| Crystal | Case | Functional | Remark | Energy change per molecule added on taking the packing density from 3.13 to 3.91 per nm² (negative if energy is released) [eV] | Energy change per molecule added on taking the packing density from 3.91 to 5.21 per nm² (negative if energy is released) [eV] |
|---|---|---|---|---|---|
| H-terminated Si(111) (one H per surface Si atom) | ordered monolayer of the alkyne C14H26 (Si-H* + R-C≡CH → Si-CH=CHR*, R = dodecyl) | r2SCAN+rVV10 on rev-vdW-DF2 geometries | not checked against measurements; a small difference, which magnifies errors | -3.5 | -1.2 |